First-principles data

GGA-PBEsol predicts that the band of the twist of BH2 bonded to two Ge (one mode per cell) at the reacting site after the step BH3(g) + H* → BH2* + H2(g) (at a surface Ge atom next to Ge) on H-covered Si(001)-2×1 (2.4 nm² cell) (remark: not checked against measurements; the product may have lower forms) has a per-cell infrared absorption intensity for light polarized normal to the surface of 0.0 km/mol.

GGA-PBEsol gives the band of the antisymmetric C-H stretch of CH2 bonded to C and Si (mixed with the antisymmetric C-H stretch of CH2 bonded to two C; one mode per cell) at the reacting site after the step O-H* + Si(nPr)Cl3 → O-Si(nPr)Cl2* + HCl on α-cristobalite SiO2(101) with a single-silanol density of 4.9 nm⁻² (lateral cell size 1.6 nm²) (remark: not checked against measurements; the product may have lower forms) a per-cell infrared absorption intensity for light polarized normal to the surface of 0.0 km/mol.

GGA-PBEsol predicts that the band of the bend of NH bonded to two Si (2 modes per cell) at the reacting site before the step N-H* + Si(nPr)Cl3 → N-Si(nPr)Cl2* + HCl on β-Si3N4(0001) with 6.0 NH2/nm² and 6.0 NH/nm² (lateral cell size 1.5 nm²) (remark: not checked against measurements; rough, from few k-points) has an in-plane IR intensity per cell (x + y) of 390 km/mol.

GGA-PBEsol predicts that the band of the Hf-O stretch of OH bonded to two Hf (mixed with the skeletal bend at Hf bonded to two Cl and four O; one mode per cell) at the reacting site after the step O-HfCl3* + H2O → O-HfCl2(OH)* + HCl (earlier: HfCl4 binds at O-H and loses Cl as HCl) on hydroxylated monoclinic HfO2(-111), with 2.3 terminal OH and 2.3 bridging OH per nm² (1.3 nm² cell) (remark: not checked against measurements; the product may have lower forms; less sure, as it couples to atoms that were held) has a per-cell infrared absorption intensity for light polarized normal to the surface of 12 km/mol.

r2SCAN+rVV10 predicts that the band of the bend of OH bonded to two Al (the 4th highest in wavenumber of 4 such; one mode per cell) at the reacting site after the step O-H* + O-HfCl3* → (O)2HfCl2* + HCl (earlier: HfCl4 binds at O-H and loses Cl as HCl) on hydroxylated α-Al2O3(0001) with a bridging OH density of 15.3 nm⁻² (lateral cell size 1.4 nm²) (remark: not checked against measurements; the product may have lower forms; less sure, as it couples to atoms that were held) has a per-cell infrared absorption intensity for light polarized normal to the surface of 0.2 km/mol.